Computed values

DFT (r2SCAN) run on gamma-Sr2GeSe4 (remark: without LO-TO splitting) finished: top zone-centre optical mode = 285 1/cm
DFT (r2SCAN) run on Zn5Sn3Se8 in R-3m, #166 (remark: without LO-TO splitting) finished: top zone-centre optical mode = 179 1/cm